Task: estimate the r2SCAN meta-GGA result for indium-site tin (next to 3 Ag, 12 Cu and 1 In) in AgCu8In3 [P3m1] (1/9 substitution).
Answer: substitutional energy 0.28 eV

Q: What does TPSS give for indium-site tin in cubic Sc3In (1/8 substitution) (remark: doubtful: it includes the strain energy of another functional's geometry)?
A: The substitutional energy is -0.66 eV.

Q: What does rev-vdW-DF2 give for lead-site tin in La2Pd2Pb [P4/mbm] (1/6 substitution) (remark: doubtful: it includes the strain energy of another functional's geometry)?
A: The substitutional energy is -0.40 eV.

Task: estimate the HSE06 hybrid DFT result for indium-site magnesium in InSnSb2 [R-3m] (1/7 substitution) (remark: doubtful: it includes the strain energy of another functional's geometry).
Answer: substitutional energy -0.26 eV

Q: What does DFT (PBEsol) give for Sb substituting for Si (site 2 of 4) in TiNi3Si8 [C2/m] (1 in 24)?
A: The substitutional energy is 1.88 eV.

Task: estimate the r2SCAN+rVV10 result for iron-site gold (next to 8 Fe) in D03 triiron aluminide (1/24 substitution).
Answer: substitutional energy 1.04 eV

Q: What does r2SCAN+SOC give for tin-site bismuth (5-fold site) in SrRh2Sn2 [Cmme] (1/12 substitution) (remark: doubtful: it includes the strain energy of another functional's geometry)?
A: The substitutional energy is 0.73 eV.

Task: estimate the HSE06 hybrid DFT result for rhodium-site copper in Cr3Si-type Nb3Rh (1/8 substitution).
Answer: substitutional energy 2.10 eV

Q: What does r2SCAN meta-GGA give for hafnium-site tin in hafnium pentatelluride [Cmcm] (1/6 substitution) (remark: doubtful: it includes the strain energy of another functional's geometry)?
A: The substitutional energy is 3.75 eV.

Task: estimate the HSE06 hybrid DFT result for Ga substituting for Si (6-fold site) in Zr10Si7 [P-31m] (1 in 21).
Answer: substitutional energy 1.12 eV

Task: estimate the r2SCAN meta-GGA result for titanium-site zirconium in Ba2TiFeO6 [Fm-3m] (1/4 substitution).
Answer: substitutional energy -1.10 eV

Q: What does r2SCAN meta-GGA give for sulfur-site arsenic (site 7 of 7) in MgZn6S7 [R3m] (1/21 substitution)?
A: The substitutional energy is 3.56 eV.

Q: What does PET-OMat-S (machine-learned potential) give for tin-site thallium in Nb2FePtSn2 [Fdd2] (1/8 substitution)?
A: The substitutional energy is 1.49 eV.

Q: What does DFT (PBEsol) give for Al substituting for Sn in SnGe6 [P-1] (1 in 4)?
A: The substitutional energy is 0.10 eV.

Q: What does r2SCAN meta-GGA give for copper-site cadmium in Y4RuCu2Zn [R-3m] (1/8 substitution)?
A: The substitutional energy is -0.21 eV.

Task: estimate the HSE06 hybrid DFT result for zinc-site gallium in MgAgZn2 [I4/mmm] (1/16 substitution).
Answer: substitutional energy 0.08 eV